Simulation summary

amorphous indium gallium oxide with an atomic In:Ga ratio of 2:1, Ga atom (bonded to 4 O at 1.81 to 1.92 Å), sample 1, generated by quenching, no defect introduced; HSE06 on r2SCAN geometries (remark: such values missed their lab check; a learned potential made the glass); quadrupole coupling C_Q of ⁷¹Ga -25.0 MHz
reaction Ru(MeCp)2(g) + 24 O3(g) → Ru(s) + 12 CO2(g) + 7 H2(g) + 24 O2(g); rev-vdW-DF2 (remark: this method missed its lab check, putting depositions too far uphill); electronic reaction energy -78.78 eV; reaction free energy with each gas at 1 bar (200 °C) -91.27 eV; reaction free energy with each gas at 1 bar (300 °C) -93.72 eV; reaction free energy with each gas at 1 bar (400 °C) -96.13 eV